DFT results

1. FePtPdNi5 (space group No. 123), Fe-site Zn (Zn_Fe), 1 out of 4: DFT (PBEsol) average DOS within approximately ±0.4 eV of the Fermi level 1.201 states/eV per atom, spin polarisation near the Fermi level -43.83 %, total magnetic moment per cell 22.2 Bohr magnetons, maximum spin magnetic moment on a single atom 2.858 Bohr magnetons
2. Hf4S2Se5Te (space group No. 6), neutral Te vacancy defect (Vac_Te), cell size N_atoms = 48: r²SCAN+D3(BJ)-ATM (remark: doubtful: the moment doesn't fit the electron count, so bands are partly filled on this k-mesh) total magnetic moment per cell 0.746 Bohr magnetons, maximum spin magnetic moment on a single atom 0.078 Bohr magnetons
3. MgCd4Te5 (space group R3m): DFT (PBEsol) lowest q = 0 optical phonon frequency ν_opt (minus sign if imaginary) 20.41 cm⁻¹
4. MgNi3 (space group No. 115), neutral Mg-on-Ni antisite (Mg_Ni) (16-fold site), cell size N_atoms = 24: hybrid DFT (HSE06) average DOS within approximately ±0.4 eV of the Fermi level 0.608 states/eV per atom
5. MgBi2O6 (space group P42/mnm), (001) surface, 9.8 Å film: MVS CBM depth below vacuum 6.01 eV
6. LiLa2FeO6 (space group No. 148), Li-site Br (Br_Li), 1 out of 4: hybrid DFT (HSE06) (remark: not the ground state; doubtful) calculated maximum gap around the Fermi energy 1.694 eV
7. Mg3Au2Zn2 (space group No. 65), neutral H interstitial (H_i), cell size N_atoms = 28: DFT (r2SCAN) (remark: doubtful) average DOS within approximately ±0.4 eV of the Fermi level 0.242 states/eV per atom
8. Se2S (space group P21), neutral S vacancy, 48-atom cell, S-rich: HSE06+D3(BJ) (remark: doubtful: it includes the strain energy of another functional's geometry) energy of formation 1.54 eV
9. NbRh (space group P4/mmm), Li substituting for Nb, 1 in 16: HSE12 average DOS within approximately ±0.4 eV of the Fermi level 0.588 states/eV per atom
10. ZrTiTe3 (space group No. 11): TPSS average DOS within approximately ±0.4 eV of the Fermi level 0.706 states/eV per atom
11. Sc6AlSn (space group No. 123), Sn-site Pb (Pb_Sn), 1 out of 4: SCAN+rVV10 (remark: doubtful: it includes the strain energy of another functional's geometry) ΔE_sub 0.26 eV
12. Zr3NbBi, (001) film, ~11 Å thick, indexed on the ordered crystal's axes: DFT (LDA) vacuum work function 4.38 eV
13. Ta2WAlC2 (space group P3m1), neutral W vacancy (6-fold site), 48-atom cell, from the pure elements: MACE-MPA-0 (machine-learned potential) energy of formation 1.77 eV
14. Cu2Al (space group No. 141), (001) surface, 11.1 Å slab: PET-OMat-S (machine-learned potential) surface energy 1.43 J m-2
15. NbMoS4, Al substituting for Mo in a sheet, under +4% of biaxial strain in its plane, 16.7% Al: DFT (PBEsol) vacuum work function 6.13 eV
16. MgLa3Al2 (space group No. 164), La-site Zr (Zr_La) (next to 4 Al and 4 Mg), 1 out of 18: optB88-vdW average DOS within approximately ±0.4 eV of the Fermi level 0.775 states/eV per atom